Calculated properties

Compound	Symmetry	Functional	Remark	E_form [eV atom⁻¹]
RuW₂N₃	Cm	DFT-PBEsol	-	-0.24
Hf₂Sn₂Te₅S₃	P1	PET-OMat-S (machine-learned potential)	doubtful: it includes the strain energy of another functional's geometry	-0.62
Zn₂SiSeS₃	P1	DFT-r2SCAN	-	-0.83
TiNbZr₄Zn₆	I4/mmm	DFT-PBEsol	-	-0.21
WAl	Fd-3m	optB88-vdW	doubtful: it includes the strain energy of another functional's geometry	0.00
Mg₆Ga₂N	Fm-3m	DFT-PBEsol	-	-0.29
AgInSnTe₂Se₂	P1	MACE-MPA-0+D3(BJ) (machine-learned potential)	-	-0.28
In₃P₂As	C2/m	PET-OMAD-S (machine-learned potential)	-	-0.09
ScCoFeGe2	I-4m2	MACE-MPA-0 (machine-learned potential)	-	-0.46
TaWN2	Cmc21	DFT (LDA)	-	-1.06
SrLiAuGeS₂Se₂	P1	AM05	-	-0.90
HfPtNiAl	F-43m	MS-PBEl	-	-0.89